Computed values

Sr2CrO4 [Pna21] by r²SCAN+U → minimum Cr–O interatomic distance 1.76 angstrom, minimum Sr–O interatomic distance 2.40 angstrom
Ag3MnCr2Se6 [C2/m, No. 12] by r2SCAN → minimum Cr–Se interatomic distance 2.57 angstrom, minimum Mn–Se interatomic distance 2.61 angstrom, minimum Ag–Se interatomic distance 2.81 angstrom
Sr2MgMoN4 [Pmmn, No. 59] by r2SCAN → minimum Mo–N interatomic distance 1.85 angstrom, minimum Mg–N interatomic distance 2.06 angstrom, minimum Sr–N interatomic distance 2.51 angstrom
La6CoIr2Pt [R3, No. 146] by r2SCAN → minimum La–Co interatomic distance 2.78 angstrom, minimum La–Ir interatomic distance 2.89 angstrom, minimum La–Pt interatomic distance 2.97 angstrom
Zr3Fe2Ir [P4/mmm, No. 123] by r2SCAN → minimum Zr–Fe interatomic distance 2.74 angstrom, minimum Zr–Ir interatomic distance 2.85 angstrom
HfNbNiGe2 [C2/m, No. 12] by r2SCAN → minimum Ni–Ge interatomic distance 2.28 angstrom, minimum Nb–Ge interatomic distance 2.66 angstrom, minimum Hf–Ge interatomic distance 2.70 angstrom
NbWRhIr [I-4m2, No. 119] by r2SCAN → minimum Nb–Ir interatomic distance 2.77 angstrom, minimum Nb–Rh interatomic distance 2.77 angstrom, minimum W–Rh interatomic distance 2.77 angstrom
Ag2PdO2 [Immm, No. 71] by r2SCAN → minimum Pd–O interatomic distance 2.04 angstrom, minimum Ag–O interatomic distance 2.28 angstrom
Y2ZrTe4 [C2/m, No. 12] by r²SCAN+rVV10 → minimum Zr–Te interatomic distance 2.92 angstrom, minimum Y–Te interatomic distance 3.04 angstrom
Ni2AuIn [Fm-3m, No. 225] by r2SCAN → minimum Ni–Au interatomic distance 2.65 angstrom, minimum Ni–In interatomic distance 2.65 angstrom
Mg2IrGa3 [R-3m, No. 166] by r2SCAN → minimum Ir–Ga interatomic distance 2.57 angstrom, minimum Mg–Ga interatomic distance 2.96 angstrom
La3BiO4Se3 [Amm2, No. 38] by r2SCAN → minimum Bi–O interatomic distance 2.32 angstrom, minimum La–O interatomic distance 2.34 angstrom, minimum Se–Se interatomic distance 2.49 angstrom